Computed values

According to transition-state theory on optB88-vdW//r2SCAN+rVV10 (no better than guessing on published processes), the initial uptake of (diisopropylamino)silane after the inhibitor aniline (100 Pa; a full layer wherever it stays) on bare W(110) versus amorphous Si3N4 with 4.3 NH2 and 4.3 NH per nm² (precursor at 10 Pa) (remark: r2SCAN+rVV10 missed its lab check on sticking probabilities; first steps on ideal surfaces, not a film's selectivity; one patch of a glass that a learned potential made; the slab has a lower form; this approach missed its lab check on selectivity; uptake on Si3N4 may be too low; uptake on W(110) may be too high) has a log10[uptake rate on W(110) / uptake rate on Si<sub>3</sub>N<sub>4</sub>] at 150 °C of 11.4, a log10[uptake rate on W(110) / uptake rate on Si<sub>3</sub>N<sub>4</sub>] at 250 °C of 10.4 and a log10[uptake rate on W(110) / uptake rate on Si<sub>3</sub>N<sub>4</sub>] at 350 °C of 9.8.